monoclinic ordered BiSbSTe0.5Se1.5 in #8 / HSE06+D3(BJ) (remark: doubtful: it includes the strain energy of another functional's geometry) / ΔH_mix relative to BiSbSTe2 (Cm) and BiSbSSe2 (Cm): -4.577 meV per atom